First-principles data

Compound  Case  Theory  Remark  Result
amorphous ternary oxide containing gallium and zinc in a mole ratio of 2 to 1  O atom (bonded to 2 Ga and 1 Zn; 3.97 Å from the defect) at interstitial H (charge +1; as a hydroxyl; nearest metals Zn at 2.3 Å, Ga at 2.4 Å, Ga at 2.9 Å, Zn at 3.0 Å and Ga at 3.1 Å)  r2SCAN meta-GGA  such values missed their lab check; a learned potential made the glass; includes a lasting rearrangement of the glass  C_Q(¹⁷O) 5.62 MHz; quadrupolar asymmetry 0.82
amorphous ternary oxide containing indium and zinc in a mole ratio of 1 to 2  O atom (bonded to 2 In and 2 Zn; 3.20 Å from the defect) at interstitial H (charge -1; as H on metal; nearest metals In at 1.9 Å, Zn at 2.0 Å, In at 2.2 Å, In at 3.2 Å and In at 3.2 Å)  LAK on r2SCAN geometries  such values missed their lab check; a learned potential made the glass; usually not the lowest form at this charge  C_Q(¹⁷O) 2.07 MHz
amorphous ternary oxide containing gallium and zinc in a mole ratio of 5 to 1  O atom (bonded to 3 Ga; 3.83 Å from the defect) at interstitial H (charge +1; as a hydroxyl; nearest metals Ga at 2.4 Å, Zn at 2.6 Å, Ga at 2.6 Å, Zn at 3.1 Å and Ga at 3.1 Å)  r2SCAN meta-GGA  such values missed their lab check; a learned potential made the glass; includes a lasting rearrangement of the glass  C_Q(¹⁷O) 5.96 MHz; quadrupolar asymmetry 0.25
amorphous multicomponent oxide with In, Ga and Zn cations in a mole ratio of 2:1:2  O atom (bonded to 1 In, 1 Ga and 2 Zn; 2.52 Å from the defect) at interstitial H (charge -1; as H on metal; nearest metals Ga at 1.6 Å, Ga at 1.9 Å, Zn at 3.1 Å, In at 3.1 Å and Ga at 3.4 Å)  HSE06 on r2SCAN geometries  such values missed their lab check; a learned potential made the glass; usually not the lowest form at this charge; includes a lasting rearrangement of the glass  C_Q(¹⁷O) 4.24 MHz
amorphous multicomponent oxide with In, Ga and Zn cations in a mole ratio of 5:1:3  O atom (bonded to 2 In, 1 Ga and 1 Zn; 2.54 Å from the defect) at an O vacancy (charge +2; the missing O was bonded to 2 In and 2 Zn; nearest metals In at 2.3 Å, In at 2.5 Å, Zn at 2.5 Å, Zn at 2.7 Å and Zn at 2.8 Å)  LAK on r2SCAN geometries  such values missed their lab check; a learned potential made the glass; includes a lasting rearrangement of the glass  C_Q(¹⁷O) 1.13 MHz
amorphous In-Zn oxide (In:Zn = 5:1)  O atom (bonded to 3 In and 1 Zn; 2.90 Å from the defect) at an O vacancy holding one H (charge +1; as H on metal; the missing O was bonded to 4 In; nearest metals In at 2.0 Å, In at 2.3 Å, In at 2.5 Å, In at 2.9 Å and Zn at 3.4 Å)  HSE06 on r2SCAN geometries  such values missed their lab check; a learned potential made the glass  C_Q(¹⁷O) -2.12 MHz
amorphous ternary oxide containing gallium and zinc in a mole ratio of 1 to 5  O atom (bonded to 1 Ga and 2 Zn; 2.92 Å from the defect) at an O vacancy holding two H (charge 0; as two H on metals; the missing O was bonded to 4 Zn; nearest metals Zn at 1.6 Å, Zn at 2.1 Å, Zn at 2.1 Å, Zn at 2.7 Å and Zn at 3.5 Å)  HSE06 on r2SCAN geometries  such values missed their lab check; a learned potential made the glass; includes a lasting rearrangement of the glass  C_Q(¹⁷O) 5.80 MHz
amorphous Ga-Zn oxide (Ga:Zn = 1:2)  O atom (bonded to 1 Ga and 3 Zn; 3.06 Å from the defect) at an O vacancy holding one H (charge -1; as H on metal; the missing O was bonded to 4 Zn; nearest metals Zn at 1.8 Å, Zn at 1.8 Å, Zn at 2.0 Å, Zn at 2.2 Å and Ga at 3.1 Å)  HSE06 on r2SCAN geometries  such values missed their lab check; a learned potential made the glass; it may ionize in a larger cell; metals trap two of the electrons, and in HSE06 such forms are almost never as stable as charge +1  C_Q(¹⁷O) -3.36 MHz
amorphous multicomponent oxide with In, Ga and Zn cations in a mole ratio of 2:1:3  O atom (bonded to 1 In and 3 Zn; 2.72 Å from the defect) at interstitial H (charge -1; as a hydroxyl; nearest metals Zn at 2.3 Å, Zn at 2.4 Å, Ga at 2.7 Å, Zn at 2.9 Å and Ga at 3.0 Å)  r2SCAN meta-GGA  such values missed their lab check; a learned potential made the glass; it may ionize in a larger cell; metals trap two of the electrons, and in HSE06 such forms are almost never as stable as charge +1  C_Q(¹⁷O) 4.94 MHz; quadrupolar asymmetry 0.30
amorphous multicomponent oxide with In, Ga and Zn cations in a mole ratio of 1:4:1  O atom (bonded to 1 In and 2 Ga at 1.86 to 2.13 Å), undefected host, quenched structure no. 8  HSE06 on r2SCAN geometries  such values missed their lab check; a learned potential made the glass  C_Q(¹⁷O) 5.96 MHz
amorphous ternary oxide containing indium and gallium in a mole ratio of 1 to 5  O atom (bonded to 3 Ga at 1.83 to 2.00 Å), undefected host, quenched structure no. 5  HSE06 on r2SCAN geometries  such values missed their lab check; a learned potential made the glass  C_Q(¹⁷O) 5.31 MHz
amorphous multicomponent oxide with In, Ga and Zn cations in a mole ratio of 2:3:1  O atom (bonded to 3 In and 1 Zn; 2.65 Å from the defect) at an O vacancy with one H 3.4 Å away (charge -1; as H on metal; the missing O was bonded to 2 In, 1 Ga and 1 Zn; the metals nearest to the vacant site are In at 1.5 Å, In at 1.8 Å, In at 2.6 Å, In at 2.8 Å and Ga at 3.4 Å)  r2SCAN meta-GGA  such values missed their lab check; a learned potential made the glass; metals trap two of the electrons, and in HSE06 such forms are almost never as stable as charge +1  C_Q(¹⁷O) -3.24 MHz; quadrupolar asymmetry 0.71